Calculated properties

We ran rev-vdW-DF2 on Mo3 Te8 W1 [Pmm2] (remark: doubtful) and found that its direction-averaged hole mass mh (harmonic mean) is 1.518 mₑ.
We ran rev-vdW-DF2 on PbHfO3 [P4mm] and found that its direction-averaged hole mass mh (harmonic mean) is 0.577 mₑ.
We ran PBEsol on Ge1 Mg2 O6 Si1 [R3] and found that its direction-averaged hole mass mh (harmonic mean) is 2.112 mₑ.
We ran mBJ on rhombohedral perovskite lanthanum aluminate and found that its direction-averaged hole mass mh (harmonic mean) is 1.769 mₑ.
We ran PBE on Mo1 O5 Zr1 [Pm] (+2% biaxial strain in (010), no Poisson relaxation) and found that its direction-averaged hole mass mh (harmonic mean) is 1.893 mₑ.
We ran PBE on O6 Pb1 Sr1 Ti2 [Imm2] (ε_[001] = +3%, uniaxial) (remark: doubtful) and found that its direction-averaged hole mass mh (harmonic mean) is 1.214 mₑ.
When Mg1 O6 Zn5 [R3] is calculated with PBE, the direction-averaged hole mass mh (harmonic mean) is 0.586 mₑ.
When B3 Ba3 Ca1 F3 Mg2 O9 [R3] is calculated with PBE+D3, the direction-averaged hole mass mh (harmonic mean) is 4.727 mₑ.